DFT results

r2SCAN + Landauer transport predicts that Si substituting for Ti at the (101) twin boundary in C54 TiSi2 (1.24 solute atoms per nm², with a the shortest axis and c the longest) (remark: this method missed its lab check on pure metals' clean boundaries; may not be converged) has a RA_doped − RA_clean of 0.306 fΩ m², a RA product of 1.29 fΩ m², a R̄ of 45.3 % and an area-normalised Landauer conductance, G/A of 0.3517 ×10¹⁵ S/m².